Computed values

wz-AlN with O impurities on 6.25% of anion lattice sites, compensated by vacancies on 2.08% of cation lattice sites, Al47N45O3 supercell, cell relaxed to zero stress, no domain walls | r²SCAN+rVV10 (remark: not checked against measurements) | elastic constant C11: 391 GPa | elastic constant C12: 135 GPa | elastic constant C13: 105 GPa | elastic constant C33: 365 GPa | elastic constant C44: 117 GPa
wurtzite Al0.75Sc0.25N alloyed with Gd at 12.5% of the cation sites, fully relaxed, single Al30Sc12Gd6N48 SQS, single domain | DFT (LDA) (remark: not checked against measurements) | elastic constant C11: 269 GPa | elastic constant C12: 150 GPa | elastic constant C13: 131 GPa | elastic constant C33: 196 GPa | elastic constant C44: 90 GPa
wurtzite Al0.67Sc0.33N with Si on 2.08% of the cation sites and C on 2.08% of the anion sites, stress-free, one quasi-random Al31Sc16SiCN47 cell, single domain | DFT-PBEsol (remark: not checked against measurements) | elastic constant C11: 297 GPa | elastic constant C12: 150 GPa | elastic constant C13: 132 GPa | elastic constant C33: 186 GPa | elastic constant C44: 98 GPa
wurtzite AlN with Ca on 16.7% of the cation sites and Zr on 16.7% of the cation sites, (0001) film at +2% biaxial strain, one quasi-random Al32Ca8Zr8N48 cell, single domain | r²SCAN+rVV10 (remark: not checked against measurements) | elastic constant C11: 252 GPa | elastic constant C12: 120 GPa | elastic constant C13: 109 GPa | elastic constant C33: 187 GPa | elastic constant C44: 92 GPa
Pca2₁ HfO2 with 12.5% Al on cation sites, compensated by vacancies on 3.12% of O sites, (111) thin film under 0% epitaxial strain, equal biaxial, one Hf28Al4O62 SQS supercell, single-domain, Cartesian 1 along the longest lattice vector of the polar cell, 3 along +P with fluorite as the zero of polarization | DFT-PBEsol (remark: not checked against measurements; a more distorted form of the stress-free polar phase is lower) | elastic constant C11: 258 GPa | elastic constant C22: 349 GPa | elastic constant C33: 336 GPa | elastic constant C23: 112 GPa | elastic constant C13: 65 GPa | elastic constant C12: 103 GPa
Ca/Hf co-substituted wurtzite GaN with cation-site fractions of 16.7% Ca and 16.7% Hf, (0001) layer biaxially strained by -2%, one quasi-random Ga32Ca8Hf8N48 structure, one polar domain | DFT (r2SCAN) (remark: not checked against measurements) | elastic constant C11: 258 GPa | elastic constant C12: 132 GPa | elastic constant C13: 115 GPa | elastic constant C33: 260 GPa | elastic constant C44: 57 GPa
polar orthorhombic HfO2 (space group Pca2₁), film orientation (011), biaxial strain +2%, domain state: single, tensor axes: 1 = long axis, 3 = P direction from the fluorite reference | r²SCAN+rVV10 (remark: not checked against measurements) | elastic constant C11: 301 GPa | elastic constant C22: 385 GPa | elastic constant C33: 383 GPa | elastic constant C23: 115 GPa | elastic constant C13: 74 GPa | elastic constant C12: 108 GPa
Be/Ti co-substituted wurtzite GaN with cation-site fractions of 16.7% Be and 16.7% Ti, fully relaxed, single Ga32Be8Ti8N48 SQS, single domain | hybrid DFT (HSE06) (remark: not checked against measurements) | elastic constant C11: 329 GPa | elastic constant C12: 130 GPa | elastic constant C13: 110 GPa | elastic constant C33: 316 GPa | elastic constant C44: 93 GPa